First-principles data

## TiSn2Se6 [P-3m1], antimony at the tin position, 1 in 8
PET-OMat-S (machine-learned potential) results
remark: doubtful: it includes the strain energy of another functional's geometry
substitution energy: 0.58 eV

## GeSi4 [C2/m], arsenic at the germanium position, 1 in 6
revTPSS results
remark: doubtful: it includes the strain energy of another functional's geometry
substitution energy: 0.47 eV

## trigonal Cs3Sb2Cl9 [P321], arsenic at the antimony position, 1 in 4
DFT (LDA) results
substitution energy: 0.30 eV

## Ti6CN5 [P-1], fluorine at the nitrogen position (site 1 of 3), 1 in 10
r2SCAN+SOC results
remark: doubtful: it includes the strain energy of another functional's geometry
substitution energy: -0.22 eV

## Si4GeC3 [P-43m], phosphorus at the germanium position, 1 in 4
DFT-PBEsol results
remark: doubtful: it includes the strain energy of another functional's geometry
substitution energy: -2.50 eV

## alpha-Si3N4, carbon at the nitrogen position (site 4 of 4), 1 in 16
DFT (LDA) results
remark: doubtful: it includes the strain energy of another functional's geometry
substitution energy: 4.94 eV

## CaAgP [P-62m], cadmium at the silver position, 1 in 9
SevenNet-l3i5 (machine-learned potential) results
substitution energy: 0.03 eV

## zinc-blende MnN [F-43m], sulfur at the nitrogen position, 1 in 16
MACE-MPA-0 (machine-learned potential) results
substitution energy: 0.18 eV

## fluorite-type SrCl2 [Fm-3m], calcium at the strontium position, 1 in 16
DFT-PBEsol results
substitution energy: 0.47 eV

## HfMoAs4 [Cm], antimony at the arsenic position (next to 3 As, 2 Hf and 3 Mo), 1 in 24
DFT (LDA) results
remark: doubtful: it includes the strain energy of another functional's geometry
substitution energy: 0.50 eV

## BiSbSeTe2, Sn substituting for Sb in a sheet, 1 in 4
PET-OMat-S (machine-learned potential) results
substitution energy: -0.16 eV

## Pt2S2SeTe [P3m1], P substituting for S (site 2 of 2), 1 in 8
PBE+D3(BJ) results
substitution energy: 0.18 eV

## SrSnN2 [P4/nmm], bismuth at the tin position, 1 in 8
PET-OMat-S (machine-learned potential) results
substitution energy: 2.15 eV

## Cd2HgSeTe2 [P3m1], arsenic at the selenium position, 1 in 4
revPBE results
remark: doubtful: it includes the strain energy of another functional's geometry
substitution energy: 1.73 eV

## In4TeSeS2 [P3m1], arsenic at the selenium position, 1 in 4
PBE+D3(BJ) results
substitution energy: 1.49 eV

## cubic Laves phase ZrMo2, yttrium at the zirconium position, 1 in 8
PET-OMat-S (machine-learned potential) results
substitution energy: 0.87 eV